DFT results

Task: estimate the DFT-r2SCAN result for dyscrasite (Ag3Sb) (space group Pmm2) (-2% (100) biaxial strain).
Answer: longest distance from Ag to its first shell of neighbours 3.298 Å and strain normal to the (100) plane 3.412 %